First-principles data

When a titanium adatom on rhenium (0001) is calculated with r2SCAN+rVV10, the distance to the nearest Re atom (at its lowest site) is 2.50 Å, the height above the clean surface's outermost atom (at its lowest site) is 1.93 Å, the Bader charge (at its lowest site) is 0.98 e, the magnitude of its Hirshfeld spin moment (at its lowest site) is 0.89 μB and the energy in the hcp hollow less that in the fcc hollow is 0.133 eV.